{"formula": "decomposition of Al(CH3)3* to Al(CH3)2* + CH3* on Al-terminated Al3Ti(110) with an overlayer of 17.1 Al atoms nm⁻²", "case": "1.4 nm² of surface per periodic cell", "xc": "rev-vdW-DF2", "remark": "this method missed its lab check on clean surfaces' barriers; the surface itself rearranges", "barrier height from the adsorbed reactant to the transition state [eV]": 0.17, "transition-state energy relative to the separately adsorbed products [eV]": 0.27, "TS energy vs. gas-phase reactant [eV]": -0.53}